Task: estimate the DFT (r2SCAN) result for HfFe2Al5 [I4/mmm].
Answer: resistivity × MFP, worst axis 32.4 ×10⁻¹⁶ Ω m² and degree of spin polarization of the current 48 %

Q: What does DFT (r2SCAN) give for Ca3Pt2As3 [Cmcm]?
A: The resistivity × MFP, worst axis is 164 ×10⁻¹⁶ Ω m².